First-principles data

formula; case; functional; remark; result
amorphous InGaZnO4 cooled from the melt at 3 K/ps; "O atom (neighbours Zn at 1.94 Å (which has 4 O), Zn at 2.05 Å (4 O), In at 2.19 Å (6 O), Zn at 2.22 Å (5 O); 2.35 Å from the defect) at interstitial H (charge 0; as H on metal; nearest metals Zn at 1.8 Å, Zn at 2.1 Å, In at 2.6 Å, Zn at 2.8 Å and In at 3.1 Å)"; LAK on r2SCAN geometries; "a learned potential made the glass; the structure isn't a minimum in HSE06; this form is never the stable one in HSE06"; "net s spin on the atom (in its PAW sphere) 0.003 electrons; net p spin on the atom (in its PAW sphere) 0.102 electrons"
amorphous phase of In-Ga-Zn-O with 1:1:2 cation stoichiometry; "O atom (neighbours Ga at 1.80 Å (which has 4 O), In at 2.12 Å (4 O), Zn at 2.17 Å (4 O), Zn at 2.32 Å (4 O); 2.92 Å from the defect) at an O vacancy (charge +1; the missing O was bonded to 1 In and 2 Zn; nearest metals Zn at 2.0 Å, Zn at 2.3 Å, In at 2.3 Å, Ga at 3.3 Å and Ga at 3.5 Å)"; HSE06 on r2SCAN geometries; "a learned potential made the glass; it may ionize in a larger cell; this form is never the stable one in HSE06"; "net s spin on the atom (in its PAW sphere) 0.007 electrons; net p spin on the atom (in its PAW sphere) 0.049 electrons"
amorphous phase of In-Ga-Zn-O with 1:3:2 cation stoichiometry; "In atom (neighbours O at 2.09, 2.10, 2.12, 2.20 and 2.33 Å; nearest metal Zn at 2.90 Å; 4.74 Å from the defect) at an O vacancy (charge +1; the missing O was bonded to 2 Ga and 1 Zn; nearest metals Ga at 1.6 Å, Zn at 1.9 Å, Ga at 2.5 Å, Ga at 3.0 Å and In at 3.5 Å)"; LAK on r2SCAN geometries; "a learned potential made the glass; it may ionize in a larger cell; this form is never the stable one in HSE06"; "net s spin on the atom (in its PAW sphere) 0.011 electrons; net p spin on the atom (in its PAW sphere) 0.004 electrons; net d spin on the atom (in its PAW sphere) 0.001 electrons"
amorphous Ga-Zn oxide (Ga:Zn = 5:1); "Ga atom (neighbours O at 1.83, 1.90, 2.06 and 2.10 Å; nearest metal Ga at 2.76 Å; 1.48 Å from the defect) with the most spin in its sphere at an O vacancy (charge +1; the missing O was bonded to 3 Ga; nearest metals Ga at 1.5 Å, Ga at 1.9 Å, Ga at 2.2 Å, Ga at 3.2 Å and Ga at 3.6 Å)"; LAK on r2SCAN geometries; "a learned potential made the glass; this form is never the stable one in HSE06"; "net s spin on the atom (in its PAW sphere) 0.078 electrons; net p spin on the atom (in its PAW sphere) 0.067 electrons; net d spin on the atom (in its PAW sphere) 0.009 electrons"
a-GaZnO (Ga:Zn = 1:2); "Ga atom (neighbours O at 1.86, 1.93, 1.98 and 1.99 Å; nearest metal Ga at 2.83 Å; 1.75 Å from the defect) with the most spin in its sphere at an O vacancy (charge +1; the missing O was bonded to 1 Ga and 2 Zn; nearest metals Ga at 1.8 Å, Zn at 2.1 Å, Zn at 2.3 Å, Zn at 3.2 Å and Ga at 3.4 Å)"; r²SCAN; "a learned potential made the glass; it may ionize in a larger cell; this form is never the stable one in HSE06"; "net s spin on the atom (in its PAW sphere) 0.077 electrons; net p spin on the atom (in its PAW sphere) 0.056 electrons; net d spin on the atom (in its PAW sphere) 0.008 electrons"
amorphous phase of In-Ga-Zn-O with 1:2:1 cation stoichiometry; "Zn atom (neighbours O at 1.94, 1.97, 2.01 and 2.05 Å; nearest metal In at 2.96 Å; 4.78 Å from the defect) at an O vacancy holding two H (charge +1; as H2; the missing O was bonded to 1 In, 1 Ga and 1 Zn; nearest metals Ga at 2.0 Å, Zn at 2.0 Å, In at 2.9 Å, Ga at 3.1 Å and Ga at 3.2 Å)"; HSE06 on r2SCAN geometries; "a learned potential made the glass; this form is never the stable one in HSE06"; "net s spin on the atom (in its PAW sphere) 0.003 electrons; net p spin on the atom (in its PAW sphere) 0.002 electrons; net d spin on the atom (in its PAW sphere) 0.001 electrons"
a-InGaO (In:Ga = 1:2); "In atom (neighbours O at 2.07, 2.09, 2.10 and 2.14 Å; H at 1.93 Å; nearest metal Ga at 3.22 Å; 1.93 Å from the defect) at an O vacancy holding one H (charge 0; as H on metal; the missing O was bonded to 2 In and 1 Ga; nearest metals In at 1.8 Å, Ga at 1.9 Å, In at 2.4 Å, Ga at 3.2 Å and Ga at 3.3 Å)"; r²SCAN; "a learned potential made the glass; it may ionize in a larger cell; this form is never the stable one in HSE06"; "net s spin on the atom (in its PAW sphere) 0.035 electrons; net p spin on the atom (in its PAW sphere) 0.028 electrons; net d spin on the atom (in its PAW sphere) 0.010 electrons"
amorphous phase of In-Ga-Zn-O with 2:3:1 cation stoichiometry; "Zn atom (neighbours O at 2.01, 2.03, 2.06 and 2.07 Å; H at 1.92 Å; nearest metal In at 3.19 Å; 1.92 Å from the defect) at an O vacancy holding one H (charge 0; as H on metal; the missing O was bonded to 1 In, 1 Ga and 1 Zn; nearest metals In at 1.9 Å, Zn at 2.1 Å, Ga at 2.3 Å, In at 3.3 Å and In at 3.4 Å)"; r²SCAN; "a learned potential made the glass; it may ionize in a larger cell; this form is never the stable one in HSE06"; "net s spin on the atom (in its PAW sphere) 0.005 electrons; net p spin on the atom (in its PAW sphere) 0.006 electrons; net d spin on the atom (in its PAW sphere) 0.010 electrons"